Simulation summary

formula; system; functional; remark; isotropic ⁶⁷Zn hyperfine coupling [MHz]; principal ⁶⁷Zn hyperfine value (smallest in size) [MHz]; principal ⁶⁷Zn hyperfine value (middle in size) [MHz]; principal ⁶⁷Zn hyperfine value (largest in size) [MHz]
a-GaZnO (Ga:Zn = 2:1); "Zn atom (neighbours O at 1.94, 1.95 and 1.98 Å; nearest metal Ga at 3.01 Å; 1.77 Å from the defect) at an O vacancy (charge +1; the missing O was bonded to 2 Ga and 1 Zn; nearest metals Ga at 1.6 Å, Zn at 1.8 Å, Ga at 3.1 Å, Zn at 3.3 Å and Ga at 3.5 Å)"; LAK on r2SCAN geometries; "not checked against measurements; a learned potential made the glass; the isotropic part lacks core polarization; this form is never the stable one in HSE06"; 177; 169; 171; 191